{"formula": "WC-type BRu", "xc": "OFR2", "average DOS within approximately ±0.2 eV of the Fermi level [states/eV per atom]": 0.273, "average Fermi velocity [10⁵ m/s]": 6.666}
{"formula": "CaO₅SrTe", "sg": "P1", "xc": "r2SCAN meta-GGA", "volume [Å3/atom]": 16}
{"formula": "Magnéli phase O₁₅V₈", "xc": "r2SCAN+D3(BJ)", "average DOS within approximately ±0.4 eV of the Fermi level [states/eV per atom]": 0.401, "spin polarisation in the vicinity of the Fermi level [%]": 99.81, "largest on-site spin moment [Bohr magnetons]": 1.202}
{"formula": "Fr2AgF6", "sg": "Fm-3m", "xc": "DFT (PBEsol)", "ΔEf [eV atom⁻¹]": -1.8}
{"formula": "CmS₂", "sg": "P2₁/m", "case": "uniaxial strain ∥ [001]: +1.6%, transverse dimensions constant", "xc": "DFT (PBEsol)", "mean nearest-neighbor separation [angstrom]": 2.791, "minimum first-shell distance around Cm [angstrom]": 2.824, "d_max (Cm to first-shell neighbours) [angstrom]": 2.918}
{"formula": "ordered ZnGe₀.₅Si₀.₅N₂", "sg": "I4̄", "xc": "HSE06 hybrid DFT", "computed Eg^dir [eV]": 4.033}
{"formula": "C₂₂H₁₄N₂O₂S", "sg": "C2/c", "case": "+0.8% isotropic strain within the (100) plane", "xc": "r2SCAN+D4", "energy difference ΔE with respect to the unstrained lattice [meV/atom]": 0.061, "half-trace of the in-plane stress tensor (compression negative) [GPa]": 0.124}
{"formula": "Hf₂Se₄Te₂Zr", "sg": "P3̄m1", "case": "+1% isotropic strain within the (0001) plane", "xc": "rev-vdW-DF2", "average DOS within approximately ±0.2 eV of the Fermi level [states/eV per atom]": 0.196, "energy difference ΔE with respect to the unstrained lattice [meV/atom]": 1.870, "half-trace of the in-plane stress tensor (compression negative) [GPa]": 1.130}